Calculated properties

* calcite-type MnCO3, Ga substitutional on Mn, 1 in 8: DFT (PBEsol) substitutional energy 1.29 eV
* Hf2S3Se (P3m1), Lu substitutional on Hf (next to 6 S), 1 in 8: r2SCAN+D3(BJ) substitutional energy 0.44 eV
* Ga3NPAs (P3m1), S substituting for P, 1 in 4: DFT (PBE) substitutional energy -0.34 eV
* TiSiO4 (P2), Al substitutional on Ti (site 2 of 2), 1 in 6: DFT (PBE) substitutional energy 3.04 eV
* Sb4SeSTe4 (P1), Bi substitutional on Te (site 1 of 4), 1 in 12: MACE-MPA-0 (machine-learned potential) substitutional energy 0.42 eV
* TiTaNb2N4 (P3m1), Bi substituting for Ta, 1 in 4: PET-MAD-S 1.6 (machine-learned potential) substitutional energy 7.20 eV
* Ti2CN (R-3m), P substitutional on C, 1 in 7: SevenNet-l3i5 (machine-learned potential) substitutional energy 0.85 eV
* Ga3Al2As4Sb (Cm), Ge substituting for Ga (site 3 of 3), 1 in 9: DFT (r2SCAN) (remark: doubtful: it includes the strain energy of another functional's geometry) substitutional energy 1.42 eV
* Zn3S2Se (P3m1), Bi substituting for Se (site 1 of 2), 1 in 8: DFT (PBEsol) (remark: doubtful: it includes the strain energy of another functional's geometry) substitutional energy 2.90 eV
* ZnCdSe2 (P-4m2), B substitutional on Zn, 1 in 8: DFT-LDA (remark: doubtful: it includes the strain energy of another functional's geometry) substitutional energy 3.16 eV
* Co (Fm-3m), Zn substituting for Co, 1 in 27: DFT (PBEsol) (remark: doubtful) substitutional energy -0.03 eV
* TiO2-II (Pbcn), N substituting for O, 1 in 16: MACE-MPA-0 (machine-learned potential) substitutional energy 4.36 eV
* BiSbSTe2 (R3m), P substitutional on S, 1 in 7: DFT-LDA (remark: doubtful: it includes the strain energy of another functional's geometry) substitutional energy 1.51 eV
* vacancy-ordered double perovskite PtK2Br6, Te substitutional on Br, 1 in 24: DFT-LDA (remark: doubtful) substitutional energy 1.61 eV
* rutile GeO2 (P4_2/mnm), Al substitutional on Ge, 1 in 8: DFT (PBEsol) (remark: doubtful) substitutional energy -1.85 eV
* Sn3TiS7Se (Cm), Bi substitutional on Sn (next to 6 S), 1 in 6: SevenNet-l3i5 (machine-learned potential) substitutional energy 0.79 eV
* AgAuSb (P4/nmm), Zn substitutional on Ag, 1 in 8: DFT-LDA (remark: doubtful: it includes the strain energy of another functional's geometry) substitutional energy -0.08 eV
* Cs2P3 (Fmmm), K substitutional on Cs (10-fold site), 1 in 12: DFT (PBEsol) substitutional energy 0.25 eV
* NbTiCN (R3m), Mn substitutional on Ti, 1 in 7: DFT (PBE) substitutional energy 3.21 eV
* GeSnO4 (Cmmm), P substituting for O (next to 2 Ge and 1 Sn), 1 in 16: SevenNet-l3i5 (machine-learned potential) substitutional energy 5.12 eV
* Mo2SeTe3 (P3m1), Br substituting for Te (site 1 of 3), 1 in 12: rev-vdW-DF2 substitutional energy 0.36 eV
* Sb4S5Se (P1), Pb substitutional on Sb (site 2 of 4), 1 in 12: PBE+D3(BJ) substitutional energy -0.14 eV
* InZnGaO4 (R3m), P substitutional on O (next to 1 Ga and 3 In), 1 in 16: DFT-LDA (remark: doubtful: it includes the strain energy of another functional's geometry) substitutional energy 7.08 eV
* CdLiC12 (P6/mmm), In substitutional on Cd, 1 in 4: vdW-DF-cx (remark: doubtful: it includes the strain energy of another functional's geometry) substitutional energy -0.10 eV